* bare cubic TaN(100), distorted, surface Ta atom (bonded to 5 N, and to O of the adsorbate; 0.7 Å below the adsorbate-free surface's top heavy atom; one of 2 alike) beside intact adsorbed Mo(CO)6, coverage 0.65 per nm²: r2SCAN+rVV10 (remark: the thin slab distorts; the surface is metastable, as it has a lower form) minimum Ta–N bond length 2.10 angstrom, d_max(Ta–N) 2.31 angstrom, r(Ta_surf–O_ads) 2.27 angstrom